{"compound": "Mg3ZnSe2S2", "space_group": "Cmmm", "method": "PET-OMAD-S (machine-learned potential)", "cell volume per atom [Å3/atom]": 18}